Simulation summary

MoF₆* + Si* -> MoF₅* + SiF* on Mo (321); harmonic transition-state theory on RPBE//rev-vdW-DF2 (remark: only an estimate, as no saddle converged; a reactant or product has no intact minimum); common logarithm of the rate constant of the back reaction in s⁻¹ per site, at 300 °C and unit coverages -14.4
the reaction BHF2* → BF2* + H* on Ru(0001); harmonic transition-state theory on optB88-vdW//rev-vdW-DF2 (remark: the same calculation in rev-vdW-DF2 missed its lab check on barriers); common logarithm of the rate constant of the back reaction in s⁻¹ per site, at 300 °C and unit coverages 11.8; log10 of the reactive sticking coefficient at 300 °C 0.0
AlI₃* + CuI* → AlI₄* + Cu* on θ-CuAl₂(001) (Al termination); harmonic transition-state theory on r²SCAN+rVV10//rev-vdW-DF2 (remark: the same calculation in rev-vdW-DF2 missed its lab check on barriers; an adsorbate has partly split; the surface itself rearranges; further bonds break past the saddle); common logarithm of the rate constant of the back reaction in s⁻¹ per site, at 300 °C and unit coverages 4.9
acetylacetonate release Rh(C₂H₄)₂(acac)* → Rh(C₂H₄)₂* + acac* on rhodium (211), acac: acetylacetonate; harmonic transition-state theory on rev-vdW-DF2 (remark: this method missed its lab check on barriers; a pose with a barely broken bond is lower); common logarithm of the rate constant of the back reaction in s⁻¹ per site, at 300 °C and unit coverages -3.8
*Mo(NH₂)(HI)I → *Mo(NH₂)I + *HI on β-Mo₂N(001) (Mo/N-terminated); harmonic transition-state theory on RPBE//rev-vdW-DF2 (remark: the program warned about an electronic state); common logarithm of the rate constant of the back reaction in s⁻¹ per site, at 300 °C and unit coverages 9.5
the reaction Co(iPr-dad)* → Co* + iPr-dad* on Al/Co-terminated CoAl(110), iPr-dad: 1,4-diisopropyl-1,4-diazabutadiene; harmonic transition-state theory on RPBE//rev-vdW-DF2 (remark: may include the slab's own magnetism; the program warned about an electronic state; DFT didn't follow the whole path); common logarithm of the rate constant of the back reaction in s⁻¹ per site, at 300 °C and unit coverages 0.6
the reaction SiClCH3* → SiCH3* + Cl* on Si-terminated tetragonal MoSi2(112); harmonic transition-state theory on r²SCAN+rVV10//rev-vdW-DF2 (remark: the same calculation in rev-vdW-DF2 missed its lab check on barriers; the surface itself rearranges); common logarithm of the rate constant of the back reaction in s⁻¹ per site, at 300 °C and unit coverages 5.6
the reaction Ta(CO)* → Ta* + CO* on Si-terminated TaSi2(10-12); harmonic transition-state theory on optB88-vdW//rev-vdW-DF2 (remark: the same calculation in rev-vdW-DF2 missed its lab check on barriers); common logarithm of the rate constant of the back reaction in s⁻¹ per site, at 300 °C and unit coverages 9.8